Calculated properties

* gaseous Mo(NtBu)F⁻, triplet, anion of: (tert-butylimido)fluoromolybdenum: ωB97X-D3(BJ) zero-point energy correction 3.479 eV